Q: What does HSE06 give for a Na_{In} center in InNi3 (P63/mmc) (1 in 6) (remark: doubtful: the cell isn't fully relaxed)?
A: The substitution energy E_sub is 1.52 eV.